Computed values

Random substitution of aluminum by copper in Al3Sc (Pm-3m) (Al-site fraction 8%, overall site fraction 5.8/100) was studied in DFT (PBEsol), where its typical distance from Cu to the nearest Cu equals 3.28 Å, its typical distance from Cu to the nearest Sc equals 2.88 Å, its typical distance from Cu to the nearest Al equals 2.74 Å, its typical distance from Sc to the nearest Sc equals 4.03 Å, its typical distance from Sc to the nearest Al equals 2.84 Å and its typical distance from Al to the nearest Al equals 2.83 Å.